Computed values

clean Si(001)-2×1 with rebonded SB steps, reaction AsH3(g) → AsH2* + H* (dissociative adsorption) at the two atoms of the upper terrace's last dimer (bare Si and bare Si), 4.73 nm² cell by r²SCAN+rVV10 (remark: the steps were kept buckled, though a level form with spins is lower in some methods) -> ΔE_ZPE of the intrinsic activation barrier (adsorbed state → TS) -0.09 eV, ZPE contribution to the saddle-point energy relative to the separated reactants -0.02 eV, ZPE shift of the initial-state adsorption energy (before reaction) 0.07 eV, difference in zero-point energy between the product and the separated reactants (product minus reactants) 0.07 eV
third transition state in the aqueous cleavage of the Si-O bond of Si(OH)3-OSn(OH)3 (a cluster model of a silicate of Sn) by HF with H3O⁺, 3 further explicit waters, etchant at 1 mol/L, its parts already together, associative path; at this point: Si-O breaks by B3LYP-D4/C-PCM -> internuclear distance of the scissile Si–O bond to the leaving group 2.260 Å, imaginary frequency magnitude 143 1/cm
substrate-free HfO2 film with a thickness of 12 cation layers, cut parallel to the (001) plane of the polar Pca21 crystal, polarized along c, with OH⁻ and H⁺ bound to the positive and negative surfaces respectively, each at a coverage of 1 per 26 Å² by one-shot HSE06 on r²SCAN+rVV10 orbitals and geometries (remark: not checked against measurements) -> E_surf (mean of both faces, relative to the crystal and free H2O at 0 K) 1.30 J m⁻², E_rel w.r.t. monoclinic P21/c bulk and H2O(g) at 0 K 248.8 meV per cation, relative energy of the parent bulk polymorph, referenced to bulk monoclinic P21/c 71.9 meV per cation
adsorbate-free Ir(111), C atom (bonded to 3 H and Si; one of 3 alike) of intact adsorbed SiMe3(NMe2), at a coverage of 0.98/nm² by RPBE ΔSCF on r²SCAN+rVV10 geometries (remark: not checked against measurements) -> C 1s binding energy plus the adsorbate-free surface's work function, minus the 1s binding energy of C bonded to 3 H and one Si in gas-phase Me3SiNMe2 -0.52 eV